formula & space group & system & method & remark & result \\
\hline
tetragonal CuY$_3$H$_4$ & P4/mmm & gap: HSE06 & Meep, on r²SCAN & - & mask's best-focus shift between two pitches 8.1 nm; dense-line contrast of the mask 96.4 % \\
AlTa4S8 & F-43m & gap: HSE06 & an index that was given by hand & with an index that was given by hand & mask's best-focus shift between two pitches 5.2 nm; thickness needed to block 193 nm light to OD 3 53 nm; n$_{film}$(193 nm) 2.10; 193 nm k value of the film 1.99 \\
monoclinic Ru$_4$Ag$_3$Te$_8$SBr & P2$_1$ & gap: HSE06 & Meep, on r²SCAN+rVV10 with the gap of HSE06 & - & mask's best-focus shift between two pitches 6.8 nm; dense-line contrast of the mask 96.0 % \\
rhombohedral Ir$_5$Rh$_3$Sb$_8$Se$_6$S$_2$ & R3 & gap: HSE06 & Meep, on r²SCAN with the gap of HSE06 & - & mask's best-focus shift between two pitches 7.9 nm; dense-line contrast of the mask 92.8 % \\
YCuSi & P63/mmc & gap: HSE06 & an index that was given by hand & with an index that was given by hand & mask's best-focus shift between two pitches 12.5 nm; thickness needed to block 193 nm light to OD 3 55 nm; dense-line contrast of the mask 92.6 %; n$_{film}$(193 nm) 1.09; 193 nm k value of the film 2.05 \\
CaF2-type NiSi$_2$ & - & gap: HSE06 & an index that was given by hand & with an index that was given by hand & mask's best-focus shift between two pitches 15.1 nm; thickness needed to block 193 nm light to OD 3 41 nm; dense-line contrast of the mask 90.9 %; n$_{film}$(193 nm) 0.80; 193 nm k value of the film 2.75 \\
trigonal Al$_3$Ir$_2$Mn & P$\bar{3}$m1 & gap: HSE06 & Meep, on r²SCAN & - & mask's best-focus shift between two pitches 6.1 nm; dense-line contrast of the mask 99.0 % \\
tetragonal ordered PtSe$_{0.25}$S$_{0.75}$ & P$\bar{4}$2m & gap: HSE06 & Meep, on r²SCAN with the gap of HSE06 & - & mask's best-focus shift between two pitches 8.2 nm; dense-line contrast of the mask 99.7 % \\
rhombohedral LaSiO & R$\bar{3}$m & gap: own & Meep, on r²SCAN & - & mask's best-focus shift between two pitches 5.7 nm; dense-line contrast of the mask 97.0 % \\
hexagonal Ga$_2$In$_4$Sr$_3$As$_6$ & P6$_3$mc & gap: HSE06 & Meep, on r²SCAN with the gap of HSE06 & - & mask's best-focus shift between two pitches 13.6 nm; dense-line contrast of the mask 92.1 % \\
trigonal AgRe$_2$B$_3$ & P$\bar{3}$m1 & gap: HSE06 & Meep, on PBEsol & - & mask's best-focus shift between two pitches 6.0 nm; dense-line contrast of the mask 95.1 % \\
orthorhombic BiPtIr$_2$Hf$_2$ScSb$_2$ & Imm2 & gap: HSE06 & Meep, on r²SCAN with the gap of HSE06 & - & mask's best-focus shift between two pitches 5.7 nm; dense-line contrast of the mask 94.6 % \\